[DFT (r2SCAN)] beta-Si3N4 (P6_3/m), Ge–vacancy complex (GeSi–VSi), charge state -2, at the N site with 3 Si neighbors at 1.73 Å (remark: such values missed their lab check): initial-state N 1s binding-energy shift from the perfect crystal (one atom 5.0 Å from the defect's centre) = -1.11 eV
[DFT (r2SCAN)] Si2N2O (Cmc2_1), Al–vacancy complex (AlSi–VO), defect charge of -1 (remark: such values missed their lab check): initial-state N 1s binding-energy shift from the perfect crystal (one atom 2.2 Å from the defect's centre, the lower in value of 2 sorts there) = -1.43 eV, initial-state N 1s binding-energy shift from the perfect crystal (one atom 2.2 Å from the defect's centre, the higher in value of 2 sorts there) = -1.37 eV, initial-state N 1s binding-energy shift from the perfect crystal (one atom 2.3 Å from the defect's centre) = -1.46 eV, initial-state N 1s binding-energy shift from the perfect crystal (mean over 2 atoms 3.1 Å from the defect's centre) = -0.65 eV, initial-state N 1s binding-energy shift from the perfect crystal (one atom 3.3 Å from the defect's centre) = -0.59 eV, initial-state O 1s binding-energy shift from the perfect crystal (one atom 3.3 Å from the defect's centre) = -0.69 eV
[DFT (r2SCAN)] GaN, gallium–nitrogen divacancy (VGa–VN), defect charge of -2 (remark: such values missed their lab check): initial-state N 1s binding-energy shift from the perfect crystal (mean over 3 atoms 2.6 Å from the defect's centre) = -2.17 eV, initial-state N 1s binding-energy shift from the perfect crystal (mean over 2 atoms 3.3 Å from the defect's centre) = -0.54 eV
[DFT (r2SCAN)] AlN, B–N complex (B_Al–N_i), defect charge of +3 (remark: such values missed their lab check): initial-state N 1s binding-energy shift from the perfect crystal (one atom 0.7 Å from the defect's centre) = 7.93 eV, initial-state N 1s binding-energy shift from the perfect crystal (one atom 1.7 Å from the defect's centre) = 4.95 eV, initial-state N 1s binding-energy shift from the perfect crystal (mean over 2 atoms 1.8 Å from the defect's centre, the lower in value of 2 sorts there) = 2.50 eV, initial-state N 1s binding-energy shift from the perfect crystal (one atom 1.8 Å from the defect's centre, the higher in value of 2 sorts there) = 4.51 eV, initial-state N 1s binding-energy shift from the perfect crystal (one atom 3.1 Å from the defect's centre) = 1.41 eV, initial-state N 1s binding-energy shift from the perfect crystal (one atom 3.7 Å from the defect's centre) = 1.08 eV
[DFT (r2SCAN)] h-BN (P63/mmc), vacancy of N, at the measured lattice, charge -1 (remark: such values missed their lab check): initial-state N 1s binding-energy shift from the perfect crystal (mean over 2 atoms 2.4 Å from the defect's centre, the lower in value of 2 sorts there) = -1.06 eV, initial-state N 1s binding-energy shift from the perfect crystal (mean over 2 atoms 2.4 Å from the defect's centre, the higher in value of 2 sorts there) = -0.77 eV, initial-state N 1s binding-energy shift from the perfect crystal (mean over 2 atoms 2.5 Å from the defect's centre) = -1.09 eV, initial-state N 1s binding-energy shift from the perfect crystal (mean over 2 atoms 3.6 Å from the defect's centre) = -0.68 eV